1. Zr2RhGa2 (space group P4/mbm, tetragonal): r²SCAN Zr 4d orbital occupancy per atom 3.0, centre of gravity of the occupied Zr 4d states with respect to the Fermi energy -2.04 eV, Rh 4d orbital occupancy per atom 8.3, centre of gravity of the occupied Rh 4d states with respect to the Fermi energy -2.44 eV, Ga 4s orbital occupancy per atom 1.1, centre of gravity of the occupied Ga 4s states with respect to the Fermi energy -6.95 eV
2. RhCu2Zn3 (space group Cmmm, orthorhombic): r²SCAN Rh 4d orbital occupancy per atom 8.8, centre of gravity of the occupied Rh 4d states with respect to the Fermi energy -2.47 eV, Cu 3d orbital occupancy per atom 9.8, centre of gravity of the occupied Cu 3d states with respect to the Fermi energy -3.42 eV, Zn 3d orbital occupancy per atom 10, centre of gravity of the occupied Zn 3d states with respect to the Fermi energy -7.60 eV
3. Sc2PtAuGa4 (space group Amm2, orthorhombic): r²SCAN volume-normalised absorption cross-section of a small spherical particle in water over 400–700 nm 13 μm²/μm³, volume-normalised absorption cross-section of a small spherical particle in water over 700–1350 nm 4.4 μm²/μm³
4. Cu3Ag (space group C2/m, monoclinic): r²SCAN average interband contribution to Im(ε) in the 800–2500 nm range 5.6